First-principles data

Compound; Symmetry; Case; Theory; Remark; Result
ordered Mo0.375W0.625; Im-3m; at the lattice parameters of Nb3W5; r2SCAN; -; "average nearest-neighbor distance ⟨dNN⟩ 2.781 Å; avg. NN distance at the Mo site (8 neighbors) 2.781 Å"
ordered GeSe0.5Te0.5; -; two-dimensional (2D) nanosheet, in-plane εxx = εyy = +1.5%; PBEsol; -; "average nearest-neighbor distance ⟨dNN⟩ 2.596 Å; vertical height h between the lowest and highest atoms 2.805 Å; shortest Se–X distance (X in the first shell) 2.492 Å; d_max from Se to its first coordination shell 2.688 Å"
Sc4Ru; I4/m; at the lattice parameters of Sc4Co; r2SCAN; -; "average nearest-neighbor distance ⟨dNN⟩ 2.732 Å; avg. NN distance at the Ru site (8 neighbors) 2.732 Å"
Ga4AlPN6; R3; at the lattice parameters of Ga4AlBN6; r2SCAN; -; "average nearest-neighbor distance ⟨dNN⟩ 1.772 Å; avg. NN distance at the P site (4 neighbors) 1.613 Å"
Ag2SbScSe4; Ama2; at the lattice parameters of Ag2SbGaSe4; PBEsol; -; "average nearest-neighbor distance ⟨dNN⟩ 2.553 Å; avg. NN distance at the Sc site (4 neighbors) 2.556 Å"
Al3Cu4; I4/mmm; on the lattice of Ti3Cu4; r2SCAN; -; "average nearest-neighbor distance ⟨dNN⟩ 2.572 Å; first-shell ⟨d⟩ at the Al site 2.786 Å"
C3H20N4Se10; Fmm2; on the lattice of C3H20N4S10; HSE06+D3; -; "average nearest-neighbor distance ⟨dNN⟩ 1.340 Å; first-shell ⟨d⟩ at the Se site 1.714 Å"
C8H8O2Se2; P-1; at the lattice parameters of C8H8O2S2; HSE06+D3; -; "average nearest-neighbor distance ⟨dNN⟩ 1.218 Å; avg. NN distance at the Se site (2 neighbors) 1.887 Å"
Hf2TaS5Te; P3m1; biaxially strained by +1.6% in the (0001) plane, cell otherwise fixed; r2SCAN+D3(BJ); -; "average nearest-neighbor distance ⟨dNN⟩ 2.563 Å; shortest S–X distance (X in the first shell) 2.503 Å; d_max from S to its first coordination shell 2.545 Å"
K4Sn4As2SbP; Cm; at the lattice parameters of K4Pb4As2SbP; r2SCAN; -; "average nearest-neighbor distance ⟨dNN⟩ 2.962 Å; avg. NN distance at the Sn site (3 neighbors) 2.817 Å"
ZnZrF6; R-3m; at the lattice parameters of CdZrF6; PBEsol; -; "average nearest-neighbor distance ⟨dNN⟩ 2.062 Å; avg. NN distance at the Zn site (6 neighbors) 2.158 Å"
Na2ThAs2; P-3m1; on the lattice of Na2ThP2; HSE06; -; "average nearest-neighbor distance ⟨dNN⟩ 2.853 Å; avg. NN distance at the As site (7 neighbors) 2.910 Å"
CuGa2PS2; I-4m2; +4.5% uniaxial deformation along [001], cell otherwise fixed; HSE06; -; "average nearest-neighbor distance ⟨dNN⟩ 2.358 Å; shortest S–X distance (X in the first shell) 2.349 Å; d_max from S to its first coordination shell 2.381 Å"
Rb2InH5; P4/mmm; at the lattice parameters of K2InH5; PBEsol; -; "average nearest-neighbor distance ⟨dNN⟩ 2.158 Å; avg. NN distance at the Rb site (10 neighbors) 2.891 Å"
Cu7Cd; Fm-3m; at the lattice parameters of Cu7In; r2SCAN; -; "average nearest-neighbor distance ⟨dNN⟩ 2.618 Å; avg. NN distance at the Cd site (12 neighbors) 2.618 Å"
Pb4Sn2Se5Te; P3m1; +1.2% [1-100]/[11-20] shear strain; PBEsol; -; "average nearest-neighbor distance ⟨dNN⟩ 3.014 Å; shortest Sn–X distance (X in the first shell) 2.965 Å; d_max from Sn to its first coordination shell 3.028 Å"
MoMnIrGe; F-43m; +2% uniaxial deformation along [001], cell otherwise fixed; PBEsol; doubtful; "average nearest-neighbor distance ⟨dNN⟩ 2.626 Å; shortest Ir–X distance (X in the first shell) 2.626 Å; d_max from Ir to its first coordination shell 2.626 Å"
TiAu2; I4/mmm; +2.4% shear strain between [100] and [001]; PBEsol; -; "average nearest-neighbor distance ⟨dNN⟩ 2.762 Å; shortest Au–X distance (X in the first shell) 2.762 Å; d_max from Au to its first coordination shell 2.833 Å"
AlCu5; P2/m; on the lattice of NiCu5; PBEsol; -; "average nearest-neighbor distance ⟨dNN⟩ 2.488 Å; avg. NN distance at the Al site (12 neighbors) 2.511 Å"
Co5Al7; Amm2; +4.5% [100]/[010] shear strain; PBEsol; -; "average nearest-neighbor distance ⟨dNN⟩ 2.400 Å; shortest Al–X distance (X in the first shell) 2.349 Å; d_max from Al to its first coordination shell 2.874 Å"
Ni2CoCuSn4; P-3m1; on the lattice of Ni2AuCuSn4; r2SCAN; -; "average nearest-neighbor distance ⟨dNN⟩ 2.616 Å; avg. NN distance at the Co site (8 neighbors) 2.635 Å"
CsRb3P2Br10; Pmm2; at the lattice parameters of CsRb3P2Cl10; r2SCAN; -; "average nearest-neighbor distance ⟨dNN⟩ 2.709 Å; first-shell ⟨d⟩ at the Br site 2.501 Å"
Ti2Pt3; Cmcm; +2.4% uniaxial strain along [001], other dimensions held; r2SCAN; -; "average nearest-neighbor distance ⟨dNN⟩ 2.642 Å; shortest Pt–X distance (X in the first shell) 2.620 Å; d_max from Pt to its first coordination shell 3.154 Å"
CaNaAuGeS4; C2; biaxially strained by -4.5% in the (010) plane, cell otherwise fixed; HSE06; -; "average nearest-neighbor distance ⟨dNN⟩ 2.345 Å; shortest Ca–X distance (X in the first shell) 2.853 Å; d_max from Ca to its first coordination shell 3.583 Å"